First-principles data

a (1 0 1)-oriented F3NY2 surface (P-4m2) was studied in DFT-r2SCAN (remark: may be polar), where its surface energy equals 1.0 J m⁻².
Within DFT-r2SCAN, the (021) surface of Sc3S4 (Cmmm) is found to have a surface energy of 0.6 J m⁻².
Within r2SCAN+rVV10, the (01-15) surface of CdZnTeSe (R3m) (remark: may be polar) is found to have a surface energy of 0.6 J m⁻².
a (10-10)-oriented Al3N13O3Si9 surface (P6_3/m) was studied in DFT-r2SCAN, where its surface energy equals 2.1 J m⁻².
a (0 0 1)-oriented InKSb4 surface (C2) was studied in r2SCAN+rVV10, where its surface energy equals 0.3 J m⁻².
Within DFT-r2SCAN, a (0 0 1)-oriented Ga2Nb3O12Ta surface (C2/m) is found to have a surface energy of 0.9 J m⁻².
a (1 0 1)-oriented AsMoNb2Sb2Te4 surface (I-42m) was studied in r2SCAN+rVV10 (remark: may be polar), where its surface energy equals 1.0 J m⁻².
Within r2SCAN+rVV10, a (3 3 1)-oriented ordered In0.25Al0.75As surface (P-43m) (remark: may be polar) is found to have a surface energy of 1.1 J m⁻².
a (1 0 1)-oriented AgAlAsP3Si2 surface (P1) was studied in DFT-r2SCAN (remark: may be polar), where its surface energy equals 0.9 J m⁻².
a (01-12)-oriented HfMoNb4 surface (P-3m1) was studied in DFT-r2SCAN, where its surface energy equals 2.2 J m⁻².
Within DFT-r2SCAN, a (2 1 0)-oriented ordered CdSe0.75S0.25 surface (Pmn2_1) is found to have a surface energy of 0.3 J m⁻².
The (10-11) surface of Cu37In3Ga6Si6 (R3m) was studied in DFT-r2SCAN, where its surface energy equals 1.3 J m⁻².